Simulation summary

HISS gives Ni4YGe in Cmmm a lowest zone-center optical phonon frequency (negative if imaginary) of 97.24 cm⁻¹.
optB88-vdW predicts that PdPtSr4 in C2/m has a lowest zone-center optical phonon frequency (negative if imaginary) of 35.25 cm⁻¹.